Computed values

- Mg3CdTe4 [#215], point defect Cr_Mg, atomically ordered alloy: r2SCAN+rVV10 unpaired electrons (charge +2) 2, unpaired electrons (charge +1) 3, unpaired electrons (charge 0) 4, unpaired electrons (charge -1) 5, local moment on the Cr atom (charge +2, in its PAW sphere) 2.75 μB, local moment on the Cr atom (charge +1, in its PAW sphere) 3.08 μB
- hexagonal gallium mononitride, Fe_Ga-As_N associate, charge -1, spin 2, about C1 symmetry, nucleus: Ga with 4 N at 1.90 to 1.96 Å, 3.26 Å from the atom with the most spin: HSE06 quadrupole coupling eQVzz/h of ⁶⁹Ga -14.5 MHz, field-gradient asymmetry η 0.43, net spin on the atom (in its Voronoi cell) 0.006 electrons, net s spin on the atom (in its PAW sphere) 0.002 electrons, net p spin on the atom (in its PAW sphere) 0.002 electrons, net d spin on the atom (in its PAW sphere) 0.002 electrons
- amorphous 3:1:1 indium-gallium-zinc oxide, In atom (bonded to 6 O at 2.13 to 2.26 Å), undefected host, quenched structure no. 6: HSE06 on r2SCAN geometries (remark: such values missed their lab check, which had only other elements; a learned potential made the glass) quadrupole coupling C_Q of ¹¹⁵In 136 MHz
- amorphous InGaZnO4 (cooled at 270 K/ps), O vacancy (charge +1; the missing O was bonded to 1 In, 1 Ga and 2 Zn; nearest metals Ga at 1.8 Å, Zn at 2.1 Å, In at 2.3 Å, Zn at 2.7 Å and Ga at 3.5 Å): HSE06 (remark: not checked against measurements; a learned potential made the glass; it may ionize in a larger cell) energy relative to the mean of the two neighbouring charge states (positive if this form is never stable) 1.09 eV
- hafnium(IV) oxide [#29], V_O-Ti_Hf associate, charge -1, spin 1/2, on the O site with 4 Hf at a mean 2.18 Å, about C1 symmetry, nucleus: Ti with 6 O at 1.99 to 2.56 Å, part of the defect and with the most spin: PBEsol on HSE06 geometries (remark: transition-metal guests' couplings missed their lab check; the electron may be partly the host's own; the orbital term is left out, and may be large) axial ⁴⁷Ti hyperfine coupling b (A∥ = a + 2b) 12.2 MHz
- non-crystalline Ga-Zn oxide of metal composition Ga:Zn = 5:1, Ga atom (bonded to 4 O; 2.58 Å from the defect) at an O vacancy (charge 0; the missing O was bonded to 3 Ga; nearest metals Ga at 1.2 Å, Ga at 1.7 Å, Ga at 2.6 Å, Ga at 3.1 Å and Ga at 3.1 Å): r²SCAN (remark: such values missed their lab check; a learned potential made the glass; includes a lasting rearrangement of the glass) quadrupole coupling C_Q of ⁷¹Ga -25.3 MHz, field-gradient asymmetry η 0.43
- cubic boron monoarsenide, point defect Sb_B, total magnetic moment 0 μB for q = +2 and 1 μB for q = +1: r²SCAN (remark: this method missed its lab check) transition level above valence band (+2/+1) 0.64 eV, transition level below conduction band (+2/+1) 0.74 eV
- single S adatom on clean NiAl(110): r2SCAN+rVV10 (remark: not checked against measurements) adsorption energy from the free atom (negative if bound) -5.096 eV